Computed values

a Si vacancy near the interface of SiO2 on 4H-SiC(1-100), 3.7 Å into the 4H-SiC from interface 1, at a site bonded to 4 C by HSE06 (remark: one site in one model; the defect moves or rebonds away from this site; this method missed its lab check) -> thermodynamic charge-state transition energy (+1/0) measured from the valence band top of amorphous SiO2 4.13 eV, separation between the amorphous SiO2 conduction-band edge and the +1/0 trap level, E_C − E_t 3.34 eV, 0/-1 trap level above the valence band edge of 4H-SiC 2.08 eV, ε(0/-1) relative to the conduction band minimum of 4H-SiC, measured downward 1.06 eV, thermodynamic charge-state transition energy (0/-1) measured from the valence band top of amorphous SiO2 4.23 eV, separation between the amorphous SiO2 conduction-band edge and the 0/-1 trap level, E_C − E_t 3.24 eV
a Ga vacancy near the interface of SiO2 on GaN(1-100), 3.4 Å into the GaN from interface 2, at a site bonded to 4 N by HSE06 (remark: one site in one model; this method missed its lab check) -> thermodynamic charge-state transition energy (-1/-2) measured from the valence band top of amorphous SiO2 3.17 eV, separation between the amorphous SiO2 conduction-band edge and the -1/-2 trap level, E_C − E_t 4.30 eV, ε(-2/-3) − E_VBM, GaN 2.55 eV, CTL (-2/-3) depth below the GaN CBM 0.66 eV, thermodynamic charge-state transition energy (-2/-3) measured from the valence band top of amorphous SiO2 3.82 eV, separation between the amorphous SiO2 conduction-band edge and the -2/-3 trap level, E_C − E_t 3.65 eV
interstitial O near the interface of amorphous Al2O3 on amorphous SiO2, 2.0 Å into the amorphous Al2O3 from interface 1, bonded to 1 Al + 1 O at charge +1, bonded to 3 Al at charge -2 by HSE06 (remark: one site in one model; a metastable level; includes a wider rearrangement of the stack; not converged with the cell's size; its depth differs with its charge; this method missed its lab check) -> thermodynamic charge-state transition energy (-1/-2) measured from the valence band top of amorphous SiO2 1.99 eV, separation between the amorphous SiO2 conduction-band edge and the -1/-2 trap level, E_C − E_t 5.48 eV
interstitial H near the SiO2/Si(001) interface, interface 1, 0.5 Å deep in Si, 1 bonded O neighbours when charged +1, 1 bonded Si when charged -1 by HSE06 (remark: one site in one model; its depth differs with its charge; this method missed its lab check) -> thermodynamic charge-state transition energy (0/-1) measured from the valence band top of amorphous SiO2 4.44 eV, separation between the amorphous SiO2 conduction-band edge and the 0/-1 trap level, E_C − E_t 3.03 eV